Simulation summary

r²SCAN gives MgAu5Ag2 (space group I4/mmm) (+1.5% biaxial strain in the (100) plane, other dimensions held) a density of states within about 0.2 eV of the Fermi level of 0.278 states/eV per atom, an energy relative to the unstrained cell of 6.043 meV/atom and a mean in-plane stress, positive in tension of 3.656 GPa.
MGGAC predicts that ZrMnTe4 (space group P-3m1) has a density of states within about 0.2 eV of the Fermi level of 0.348 states/eV per atom, a spin polarisation near the Fermi level of 61.81 % and a largest spin moment on one atom of 3.745 μB.
PBEsol+SOC gives Ru2Rh2Cu2AlGa (space group P4mm) a density of states within about 0.2 eV of the Fermi level of 1.234 states/eV per atom.
PBEsol gives Sc2ZrTaN4 (space group P2/m) a density of states within about 0.2 eV of the Fermi level of 0.276 states/eV per atom.
rev-vdW-DF2 predicts that TiMoS2Te2 (space group P-6m2) (+2.25% biaxial strain in the (0001) plane) has a density of states within about 0.2 eV of the Fermi level of 0.625 states/eV per atom, a spin polarisation near the Fermi level of 35.36 %, a largest spin moment on one atom of 0.200 μB, an energy relative to the unstrained cell of 9.436 meV/atom and a mean in-plane stress, positive in tension of 3.282 GPa.
r²SCAN predicts that Ni3AgCuGa3 (space group Pmm2) (-0.75% biaxial strain in the (100) plane) has a density of states within about 0.2 eV of the Fermi level of 0.459 states/eV per atom, an energy relative to the unstrained cell of 0.879 meV/atom and a mean in-plane stress, positive in tension of -1.495 GPa.
r²SCAN predicts that FePdPtAu5 (space group Pmm2) (remark: not the ground state) has a density of states within about 0.2 eV of the Fermi level of 0.486 states/eV per atom, a spin polarisation near the Fermi level of -35.63 % and a largest spin moment on one atom of 3.474 μB.
PBEsol gives PtCuAl2 (space group Imm2) (lattice fixed to that of NiCuAl2) a density of states within about 0.2 eV of the Fermi level of 0.340 states/eV per atom and a mean Fermi velocity of 7.278 10⁵ m/s.
HSE06 predicts that MnPt4CoNi3 (space group Imm2) (+3% biaxial strain in the (001) plane, other dimensions held) has a density of states within about 0.2 eV of the Fermi level of 0.406 states/eV per atom, a spin polarisation near the Fermi level of -21.95 % and a largest spin moment on one atom of 4.231 μB.
r²SCAN gives SbSO (space group I4/mmm) a density of states within about 0.2 eV of the Fermi level of 0.060 states/eV per atom.
r²SCAN predicts that SnTiH6 (space group Fm-3m) has a density of states within about 0.2 eV of the Fermi level of 0.804 states/eV per atom, a spin polarisation near the Fermi level of 98.72 % and a largest spin moment on one atom of 1.468 μB.
TM predicts that β-MoGe2 (space group I4/mmm) (+1.6% uniaxial strain along [110], other dimensions held) has a density of states within about 0.2 eV of the Fermi level of 0.202 states/eV per atom, a mean Fermi velocity of 4.100 10⁵ m/s, an energy relative to the unstrained cell of 4.054 meV/atom and a uniaxial stress, positive in tension of 6.092 GPa.
r²SCAN gives RhCo4Ga5 (space group P4/mmm) (uniaxially strained by +1% along [001], zero transverse strain) a density of states within about 0.2 eV of the Fermi level of 0.416 states/eV per atom, a spin polarisation near the Fermi level of 30.15 % and a largest spin moment on one atom of 0.655 μB.
LDA predicts that BiVCl6 (space group R-3) ([0001] axis strained uniaxially by -2%) has a density of states within about 0.2 eV of the Fermi level of 0.725 states/eV per atom, a spin polarisation near the Fermi level of 100 %, a largest spin moment on one atom of 1.744 μB, an energy relative to the unstrained cell of 1.255 meV/atom and a uniaxial stress, positive in tension of -0.935 GPa.
LDA+U predicts that WO2 (space group Fm-3m) has a density of states within about 0.2 eV of the Fermi level of 1.331 states/eV per atom and a mean Fermi velocity of 2.205 10⁵ m/s.
MS2 predicts that Ni3Si (space group Pm-3m) (-1% biaxial strain in the (110) plane) has a density of states within about 0.2 eV of the Fermi level of 0.543 states/eV per atom, a mean Fermi velocity of 1.695 10⁵ m/s, an energy relative to the unstrained cell of 2.918 meV/atom and a mean in-plane stress, positive in tension of -4.775 GPa.
HSE06+D3(BJ) gives WNb2S4Se2 (space group P-6m2) a density of states within about 0.2 eV of the Fermi level of 0.457 states/eV per atom.
LDA predicts that TaPtTe4 (space group P2/m) has a density of states within about 0.2 eV of the Fermi level of 0.645 states/eV per atom.
WC predicts that MnOs6Ga (space group P-6m2) (lattice fixed to that of MnNi6Ga) has a density of states within about 0.2 eV of the Fermi level of 0.804 states/eV per atom.
rVV10 predicts that CoIr4Zn (space group P4/mmm) (lattice fixed to that of CoPt4Zn) has a density of states within about 0.2 eV of the Fermi level of 1.135 states/eV per atom, a spin polarisation near the Fermi level of -0.72 %, a largest spin moment on one atom of 1.494 μB and an orbital moment of the most magnetic element of 0.102 μB.
r²SCAN predicts that PtCu (space group Pm-3m) has a density of states within about 0.2 eV of the Fermi level of 1.211 states/eV per atom, a mean Fermi velocity of 3.060 10⁵ m/s and an energy relative to the Pmmn structure of -4.95 meV/atom.
LDA gives AlB2N2Sb (space group P3m1) (lattice fixed to that of AlB2N2As) a density of states within about 0.2 eV of the Fermi level of 0.154 states/eV per atom.
r²SCAN gives MgScAl6 (space group P4/mmm) (-0.5% (001) biaxial strain) a density of states within about 0.2 eV of the Fermi level of 0.349 states/eV per atom, an energy relative to the unstrained cell of 0.492 meV/atom and a mean in-plane stress, positive in tension of -0.969 GPa.
PBEsol gives Ni2MnGa (space group Fm-3m) a density of states within about 0.2 eV of the Fermi level of 0.675 states/eV per atom, a mean Fermi velocity of 4.183 10⁵ m/s, a spin polarisation near the Fermi level of -31.52 % and a largest spin moment on one atom of 3.207 μB. In the lab, it shows an ordered moment of 3.84 μB (L2_1 austenite, for Mn, neutron diffraction).
HSE06 predicts that SnSe (space group Pm-3m) has a density of states within about 0.2 eV of the Fermi level of 0.436 states/eV per atom and a mean Fermi velocity of 7.151 10⁵ m/s.
EV93 predicts that Ti2Nb2MoNi (space group P4mm) (+3% (110) biaxial strain) has a density of states within about 0.2 eV of the Fermi level of 1.035 states/eV per atom.
LDA gives Al2GaP2As (space group I4mm) a density of states within about 0.2 eV of the Fermi level of 0.430 states/eV per atom.
revTPSS gives Ta2Ag3 (space group I4/mmm) a density of states within about 0.2 eV of the Fermi level of 0.783 states/eV per atom.
PBEsol predicts that Pt3AgCu4 (space group Pmm2) ([010] axis strained uniaxially by -1%) has a density of states within about 0.2 eV of the Fermi level of 0.495 states/eV per atom, an energy relative to the unstrained cell of 0.268 meV/atom and a uniaxial stress, positive in tension of -0.721 GPa.
optB88-vdW gives MoSnSSe3 (space group Cm) a density of states within about 0.2 eV of the Fermi level of 0.377 states/eV per atom.
HSE06 predicts that Co2AuCuSn4 (space group P-3m1) has a density of states within about 0.2 eV of the Fermi level of 0.429 states/eV per atom.
PBEsol predicts that Sc4Co2NiZn (space group R-3m) ([1-100] axis strained uniaxially by +1.5%) has a density of states within about 0.2 eV of the Fermi level of 0.700 states/eV per atom, an energy relative to the unstrained cell of 1.361 meV/atom and a uniaxial stress, positive in tension of 1.799 GPa.